First-principles data

COOH(ads) → CO₂(ads) + H(ads) on Rh(211) at a CO precoverage of 5.6 nm⁻², simulation cell of 1.07 nm² in the surface plane / rev-vdW-DF2 (remark: not checked against measurements) / reaction energy (each species adsorbed separately) 0.09 eV
reaction AlH3(N(CH3)3)* → AlH3* + N(CH3)3* on Al-terminated θ-CuAl2(001) precovered with 6.2 I per nm², simulation cell of 1.46 nm² in the surface plane / r²SCAN+rVV10//rev-vdW-DF2 (remark: the same calculation in rev-vdW-DF2 missed its lab check on clean surfaces' barriers; the surface itself rearranges; any barrier to entering the layer is left out; no saddle, and the path may rise further) / energy of the proposed path's top relative to the gas-phase reactant -0.43 eV
adsorbate-free Ir(111), band of the umbrella of CH3 bonded to Ir (one mode per cell) at the reacting site after the step GaMe3 → GaMe2* + Me*, lateral cell size 1.0 nm² / DFT-PBEsol (remark: not checked against measurements; the product may have lower forms) / infrared intensity (per cell, field normal to the surface) 0.5 km/mol
crystalline CuCl₂ (C2/m), etch reaction CuCl2(s) + CH3COOH(g) → CuCl(CH3COO)(g) + HCl(g) / HSE06-D3(BJ)//r²SCAN+rVV10 (remark: only r2SCAN+rVV10 has a lab check's verdict) / overall reaction energy per atom removed 2.09 eV
amorphous multicomponent oxide with In, Ga and Zn cations in a mole ratio of 2:1:1, In atom (with a share of the trapped electrons; neighbours O at 2.12, 2.12, 2.22 and 2.51 Å; nearest metal In at 2.89 Å; 4.39 Å from the defect) at interstitial H (charge -1; as a hydroxyl; nearest metals Zn at 2.6 Å, In at 2.7 Å, In at 3.0 Å, In at 3.1 Å and In at 3.1 Å) / DFT (r2SCAN) (remark: a learned potential made the glass; metals trap two of the electrons, and in HSE06 such forms are almost never as stable as charge +1; includes a lasting rearrangement of the glass) / gain of s electrons in the atom's sphere (relative to the same atom without the defect) 0.14
ordered Mg₀.₅Zn₀.₅O (Pmc2₁), Sn on the Zn site, ordered structure, atoms exchanged with the bulk elements / r²SCAN with HSE06 band edges (remark: an unsure finite-size correction; not checked against measurements) / formation energy with Fermi level in mid gap 0.30 eV / most stable charge with Fermi level in mid gap 2 e
bare β-Si3N4(0001), F atom (in F4Mo; bonded to Mo; F-Mo 1.82 Å) of reacted MoF6 (split into F3Mo (on N) and 3 × F (on Si)), coverage 0.67 per nm² / PBEsol ΔSCF on r²SCAN+rVV10 geometries (remark: its lab check passed, but had no case like this; the surface is metastable, as it has a lower form; other products may be lower; less sure, as electrons probably drifted into a level that the hole pulls down) / core-level F 1s binding energy (from the vacuum level of the adsorbate-free surface, calibrated to one measured line) 691.75 eV
intermetallic Ni₃Al (Pm3̄m), one P atom captured by the Al monovacancy, P uptake from PH₃ with H₂ evolution, at a site bordered by 12 Ni, counting the cost of creating the vacancy by moving one Al to its elemental phase / PBEsol on rescaled r²SCAN geometries (remark: not checked against measurements; run without spin, though r2SCAN would give the crystal moments) / solution energy (without zero-point energy) 0.15 eV / solution energy (with zero-point energy from r2SCAN) -0.06 eV
monoclinic As2Se3 (P21/c), interstitial Ni / DD-RSH-CAM (remark: this charge state isn't settled) / distance from the Ni atom to its nearest neighbour, Se (charge +2) 2.58 Å / distance from the Ni atom to its nearest neighbour, Se (charge +1) 2.55 Å / distance from the Ni atom to its nearest neighbour, As (charge -2) 2.43 Å
surface-bound CH₃OH on (210)-oriented HfSi (silicon termination, axial lengths b < c < a) / optB88-vdW//rev-vdW-DF2 (remark: the same calculation in rev-vdW-DF2 missed its lab check) / adsorption energy (negative if bound) -1.20 eV / formation energy (against CH4(g), H2O(g) and H2(g)) -0.04 eV
4H-SiC, Sc on the Si site adjacent to Be on the Si site, 4H polytype, charge 0, spin 1/2, on the quasi-cubic site of Si and the quasi-cubic site of Si, about C1 symmetry, nucleus: C with 1 C at 1.50 Å, 1 Be at 1.89 Å, 2 Si at 1.95 Å and 1 Sc at 2.40 Å, 1.5 Å from the atom with the most spin / PBEsol on HSE06 geometries / isotropic ¹³C hyperfine coupling a 17.1 MHz / axial ¹³C hyperfine coupling b (A∥ = a + 2b) 18.8 MHz / net spin on the atom (in its Voronoi cell) 0.197 electrons
Ti (P6₃/mmc), freestanding 0.23-nm-thick (0001)-oriented thin film, 1 monolayer, 300 K, transport along [11̄00] / DFT (r2SCAN) (remark: not checked against measurements; magnetic here, unlike the bulk, perhaps spuriously) / ballistic conductance per width 5.00 G₀/nm / ballistic conductance per cross-sectional area 1.67 ×10¹⁵ S/m² / ratio to the bulk's ballistic conductance per area 2.81 / ratio to the bulk's conductivity (at the same constant relaxation time) 4.05 / share of the ballistic conductance in the majority spin channel 75 %